Computed values

| Crystal | Symmetry | Functional | Remark | Result |
|---|---|---|---|---|
| TaAg2In | F-43m | GGA-PBEsol | doubtful: two programs disagree under PBEsol | dimensionless electron–phonon coupling λ_el-ph 0.319 |
| NbWMoSi6 | Fmm2 | r²SCAN | - | dimensionless electron–phonon coupling λ_el-ph 0.236; electronic mean free path ℓ at 300 K 11.16 nm |
| TiInSi | Cmcm, orthorhombic | r²SCAN | - | dimensionless electron–phonon coupling λ_el-ph 0.442; electronic mean free path ℓ at 300 K 7.684 nm |
| ZrGe2 | Fddd | GGA-PBEsol | - | dimensionless electron–phonon coupling λ_el-ph 0.372; electronic mean free path ℓ at 300 K 10.02 nm |